Simulation summary

strontium technetium oxide (SrTcO3) [#12], (100) slab, 12.2 Å thick by r2SCAN+rVV10 -> surface energy γ 0.66 J m⁻²